r2SCAN gives the (11-20) face of Cu2NiCo in No. 160 (7.4 Å film) a surface energy of 2.2 J/m².

PBEsol gives the (110) surface of Ti2CrCo in P4/mmm (10.4 Å film) a surface energy of 2.5 J/m².

HSE12 gives the (100) face of ZnMgO2 in No. 51 (19.1 Å film) (remark: doubtful: it includes the strain energy of another functional's geometry) a surface energy of 0.9 J/m².

PBEsol gives the (10-10) surface of SrAu4CuGa2 in R-3m (3.8 Å film) a surface energy of 1.0 J/m².

MACE-MPA-0 (machine-learned potential) predicts that the (001) surface of NiV2S4 in C2/m (5.2 Å film) has a surface energy of 1.1 J/m².

vdW-DF-cx gives the (100) face of Sn2IrRhBa in No. 129 (9.2 Å film) (remark: doubtful: it includes the strain energy of another functional's geometry) a surface energy of 1.2 J/m².

HSE06 gives the (101) surface of TiNb4Ge3 in I4/mcm (11.2 Å film) (remark: doubtful: it includes the strain energy of another functional's geometry) a surface energy of 2.0 J/m².

PBEsol predicts that the (110) face of Cu4Pt5Mo in No. 123 (7.8 Å film) has a surface energy of 2.3 J/m².